1. GaAl5P6 (space group P-4m2), at 1 GPa: evGW@r2SCAN calculated bandgap 2.48 eV